DFT results

cristobalite-like GeSe2 [I-42d], Sc on Ge's site | r2SCAN+rVV10 | distance from the Sc atom to its nearest neighbour, Se (charge +1) 2.57 Å | displacement of the Sc atom from the lattice site (charge +1) 1.83 Å | distance from the Sc atom to its nearest neighbour, Se (charge -1) 2.57 Å | displacement of the Sc atom from the lattice site (charge -1) 0.01 Å